DFT results

crystal & symmetry & theory & real relative permittivity (n² − k²) at 633 nm & absorptive part ε$_{2}$ of the complex permittivity for 633 nm light \\
\hline
orthorhombic Pd$_{2}$CuTe$_{2}$ & Ibam & r2SCAN meta-GGA & -4.8 & 10 \\